Calculated properties

## C14H14N4O4 (P-1, #2), (100) biaxial strain, ε = +4.5%
HSE06+D3 results
calculated bandgap: 3.23 eV

## CrPd4Au3 (I4/mmm)
PET-OMat-S (machine-learned potential) results
single-crystal elastic constant C44: 67.82 GPa
isotropic Poisson ratio (VRH): 0.359
polycrystalline P-wave velocity: 3.768 km/s
aggregate shear-wave velocity VS: 1.768 km/s
ΘD (elastic): 234.5 K

## ZrHf7C2N2 (Pmm2, #25)
MACE-MPA-0 (machine-learned potential) results
enthalpy of formation: -0.98 eV/atom

## MnNi2Ga3 (P4/mmm)
r²SCAN results
remark: not the ground state
compression modulus: 135 GPa

## Zn3Pb2S5 (R3m, #160)
GGA-PBEsol results
cell volume per atom: 24.1 Å³ per atom

## MnLiNa2H6 (P-3m1, #164)
PET-OMat-S (machine-learned potential) results
remark: without LO-TO splitting
ω_max(Γ): 1701 cm-1

## K3SeO4F (P-43m, #215)
HSE results
cell volume per atom: 19.1 Å³ per atom

## Au2V (Cmcm, #63), (010) biaxial strain, ε = +3.6%
r²SCAN results
magnetization M: 0.00 μB per atom

## GaInSb2 (P3m1, #156)
vdW-DF2 results
lowest zone-centre optic mode frequency (negative when imaginary): 32.23 cm-1

## chalcopyrite lithium indium ditelluride
GGA-PBEsol results
enthalpy of formation: -0.58 eV/atom

## NbGaF8 (Amm2, #38), in the InNbF8 lattice
GW (G0W0 from PBEsol) results
optical reflectance for 589 nm light: 4.098 %
real part of the complex refractive index at 589 nm: 1.508
imaginary part of the refractive index at 589 nm: 0.000
real part of the complex refractive index at 193 nm: 1.612
imaginary part of the refractive index at 193 nm: 0.000

## Sn2Rh (Cmce, #64)
LDA results
near-Fermi-level density of states (DOS, window half-width ≈ 0.4 eV): 0.389 states/eV per atom

## Al5Ga3N8 (C222), +1.5% uniaxial strain along [100], other dimensions held
DD-r2SCANH results
calculated bandgap: 4.17 eV

## MgZr3Ir2NiZn2 (Amm2)
HSE03+SOC results
calculated bandgap: 0.00 eV

## NbGeO4 (Cmmm, #65), (001) biaxial strain, ε = -1%
PBEsol+DMFT results
largest persistent d-electron local moment in the paramagnet: 0.155 μB
largest instantaneous d-shell magnetic moment: 1.433 μB
mass enhancement m*/m: 1.163

## ZnHgSn2S4 (R3m, #160)
MACE-MPA-0 (machine-learned potential) results
cell volume per atom: 28.4 Å³ per atom

## SrBa2Br6 (P-62m, #189)
SevenNet-l3i5 (machine-learned potential) results
cell volume per atom: 33.6 Å³ per atom

## Pd6Fe2V (Fmmm, #69)
GGA-PBEsol results
remark: doubtful
polycrystalline P-wave velocity: 5.315 km/s
aggregate shear-wave velocity VS: 2.753 km/s
ΘD (elastic): 383.2 K

## GaCoSc2Ge (C2/m, #12)
vdW-DF-cx results
near-Fermi-level density of states (DOS, window half-width ≈ 0.2 eV): 0.670 states/eV per atom

## Ni4Co2Fe3Mn3 (P2/m, #10)
r²SCAN results
near-Fermi-level density of states (DOS, window half-width ≈ 0.4 eV): 0.482 states/eV per atom
spin polarization near the Fermi level: -46.34 %
maximum local spin moment: 3.562 μB

## Ta2AlYO8 (I-4, #82)
HSE results
remark: doubtful: it includes the strain energy of another functional's geometry
enthalpy of formation: -3.14 eV/atom

## CuCd6 (R-3, #148), in the Ag6Cu lattice
GGA-PBEsol results
near-Fermi-level density of states (DOS, window half-width ≈ 0.2 eV): 0.301 states/eV per atom

## RuAg3Cu4 (P2/m)
SevenNet-0 (machine-learned potential) results
cell volume per atom: 14.7 Å³ per atom

## AuW2Se4 (Fd-3m, #227)
r²SCAN results
isotropic Poisson ratio (VRH): 0.478
polycrystalline P-wave velocity: 3.429 km/s
aggregate shear-wave velocity VS: 0.703 km/s
ΘD (elastic): 85.74 K